1. zinc-blende HfC (F-43m), neutral Hf interstitial, 32-atom cell, Hf-rich: r2SCAN (remark: doubtful) formation energy 3.40 eV
2. CoZnO3 (R-3, #148), neutral oxygen self-interstitial (O_i), 40-atom cell, from the pure elements: PBE formation energy 2.00 eV
3. Hf2Ti4C3N3 (C2, #5), neutral vacant titanium site (Va_Ti) (site 1 of 2), 36-atom cell, from the pure elements: r2SCAN formation energy 5.28 eV
4. CsTlPb2F6 (R3, #146), neutral vacant lead site (Va_Pb) (site 2 of 2), 30-atom cell, from the pure elements: PET-MAD-S 1.6 (machine-learned potential) formation energy 4.08 eV
5. Ga4SbAs3 (P-43m, #215), neutral vacant arsenic site (Va_As), 32-atom cell, from the pure elements: PBE+D3(BJ) (remark: doubtful: it includes the strain energy of another functional's geometry) formation energy 2.49 eV
6. WSSe (P3m1, #156), neutral antisite sulfur on the selenium sublattice (S_Se) (site 4 of 4), 36-atom cell, from the pure elements: PET-MAD-S 1.6 (machine-learned potential) (remark: doubtful: it includes the strain energy of another functional's geometry) formation energy -0.63 eV
7. Al3As2Sb (P3m1, #156), neutral antisite arsenic on the antimony sublattice (As_Sb), 54-atom cell, from the pure elements: r2SCAN formation energy -0.90 eV
8. LaNiSi (I41md), neutral Si vacancy, 30-atom cell, from the pure elements: PET-OMat-S (machine-learned potential) formation energy 2.12 eV
9. InGaSeTe (R3m), neutral Te vacancy, under +1% of biaxial strain in the (0001) plane (on the ordered crystal's own axes), 28-atom cell, from the pure elements: LDA (remark: doubtful: it includes the strain energy of another functional's geometry) formation energy 1.38 eV
10. Al4TeSeS2, neutral Te vacancy in a sheet, 32-atom cell, from the pure elements: LAK (remark: doubtful: it includes the strain energy of another functional's geometry) formation energy 1.98 eV
11. Cd8SSeTe6 (Pmm2), neutral Cd vacancy (next to 2 Se and 2 Te), 32-atom cell, from the pure elements: PBE (remark: doubtful) formation energy 2.67 eV
12. FeSbO4 (F222, #22), neutral vacant antimony site (Va_Sb), 36-atom cell, from the pure elements: PBE formation energy 6.15 eV
13. Ge2STe (Cm), neutral Te interstitial, 36-atom cell, from the pure elements: PBEsol (remark: doubtful: it includes the strain energy of another functional's geometry) formation energy 1.23 eV
14. Zr2CN (Pmmm, #47), neutral vacant carbon site (Va_C), under +3% of biaxial strain in the (100) plane ({110} on the underlying cubic axes), 32-atom cell, from the pure elements: PET-OMAD-S (machine-learned potential) formation energy 1.39 eV
15. ZrTi2N3 (P-3m1), neutral Zr-on-Ti antisite, 24-atom cell, from the pure elements: revPBE (remark: doubtful: it includes the strain energy of another functional's geometry) formation energy 0.40 eV
16. InAlS3 (R3c, #161), neutral vacant aluminum site (Va_Al), 30-atom cell, from the pure elements: PBE formation energy 5.61 eV
17. cristobalite-type BAsO4 (I-4, #82), neutral antisite boron on the arsenic sublattice (B_As), 30-atom cell, from the pure elements: PBEsol formation energy 0.52 eV
18. TaNbN2 (Pmm2, #25), neutral vacant niobium site (Va_Nb), 32-atom cell, from the pure elements: PBE formation energy 3.44 eV
19. NbW3S2Se6 (P1), neutral O interstitial, 24-atom cell, from the pure elements: PBE+D3(BJ) formation energy -0.09 eV
20. Mo4SeTe7 (P3m1), neutral Mo vacancy (site 4 of 4), 36-atom cell, from the pure elements: rev-vdW-DF2 formation energy 3.34 eV
21. BaAg2SnSe4 (I222, #23), neutral antisite silver on the tin sublattice (Ag_Sn), 32-atom cell, from the pure elements: PBE (remark: doubtful) formation energy 2.56 eV
22. CsCl-type TlI (Pm-3m, #221), neutral iodine self-interstitial (I_i), 32-atom cell, I-rich: PBEsol (remark: doubtful) formation energy 1.28 eV
23. LaYNb2O8 (C2, #5), neutral vacant niobium site (Va_Nb) (site 2 of 2), 24-atom cell, from the pure elements: PBE (remark: doubtful: it includes the strain energy of another functional's geometry) formation energy 12.06 eV
24. Sn2Si3Ge5 (Cm, #8), neutral antisite germanium on the silicon sublattice (Ge_Si) (site 1 of 2), 30-atom cell, from the pure elements: r2SCAN formation energy -0.07 eV